DFT results

Compound  System  Functional  Remark  log10 of the net rate per site in s⁻¹ at 150 °C, ignoring competing reactions  log10 of the net rate per site in s⁻¹ at 250 °C, ignoring competing reactions  log10 of the net rate per site in s⁻¹ at 350 °C, ignoring competing reactions  log10 of the net rate per site in s⁻¹ at 450 °C, ignoring competing reactions
a-Si3N4 surface bearing 4.3 NH2 groups and 4.3 NH groups per nm²  reaction N-H* + Hf(MeCp)2Me2 → N-Hf(MeCp)2Me* + CH4 (Hf(MeCp)2Me2 = dimethylbis(methylcyclopentadienyl)hafnium), 2.33 nm² supercell, gas pressure 10 Pa  transition-state theory on rev-vdW-DF2//r²SCAN+rVV10  this method missed its lab check on sticking probabilities; its edge-sharing tetrahedra may be unusually reactive; one patch of a glass that a learned potential made; the slab has a lower form  -6.4  -5.8  -5.3  -5.0